First-principles data

At the hybrid DFT (HSE06) level, Pb4Sn4Se2TeS5 in Pm (remark: doubtful: it includes the strain energy of another functional's geometry) shows a mixing energy relative to Pb2Sn2SeTe3 and Pb2Sn2SeS3 in the R3m structure of 10.49 meV/atom.